First-principles data

At the PBEsol+U level, Ca4ZnO5 (calcium zinc oxide) (space group I4) shows a mean electron effective mass of 0.39 m_e.
According to r2SCAN meta-GGA, MgS2SeTeZn3 (space group Pm) has a mean electron effective mass of 0.17 m_e.
At the DFT (PBEsol) level, ScNbO4 (scandium niobium oxide) (space group I4_1/a) shows a mean electron effective mass of 1.77 m_e.
At the DFT (PBEsol) level, Cu2CdTiS4 (space group I-42m) shows a mean electron effective mass of 0.82 m_e.
According to r2SCAN meta-GGA, Ga2AlAs3 (space group C222) (remark: doubtful) has a mean electron effective mass of 0.09 m_e.
According to HLE17, InAlO3 (space group R3m) has a mean electron effective mass of 0.32 m_e.
According to r2SCAN meta-GGA, Zn2TiSe2S2 (space group Fmm2) has a mean electron effective mass of 0.63 m_e.
According to DFT (PBEsol), GeMg2O6Sn (space group R3) has a mean electron effective mass of 0.31 m_e.
According to DFT-LDA, TaAsO5 (space group P4/nmm) has a mean electron effective mass of 0.80 m_e.
At the r2SCAN meta-GGA level, TiRhAs (space group F-43m) shows a mean electron effective mass of 0.62 m_e.
According to LMBJ, Al3P2As (space group Pmn21) (remark: doubtful) has a mean electron effective mass of 0.36 m_e.
At the mTASK level, YInSb2S8 (space group C2/m) shows a mean electron effective mass of 0.65 m_e.
According to vdW-DF3-opt1, BiSb3Se4Te2 (space group Pm) (remark: doubtful: the gap is so narrow that the bands may be inverted) has a mean electron effective mass of 0.11 m_e.
At the DFT-LDA level, Ba2AgP (barium silver phosphide) (space group R-3m) shows a mean electron effective mass of 0.25 m_e.
At the vdW-DF3-opt2 level, Al2NP (space group P-4m2) shows a mean electron effective mass of 0.34 m_e.
According to DFT-LDA, CaSn2Se3 (space group Immm) has a mean electron effective mass of 0.15 m_e.